Formula & Space group & Theory & Result \\
\hline
SrSnAs & P4/nmm & DFT-r2SCAN & mean atomic volume 30 A^3/atom \\
LaRuC2 & Cmcm & DFT-r2SCAN & mass per unit volume 7.64 g cm⁻³; E$_{hull}$ (compound itself excluded from the hull) 26 meV/atom; E$_{coh}$ per atom 6.63 eV per atom; DOS at E$_F$ 0.51 per eV per atom \\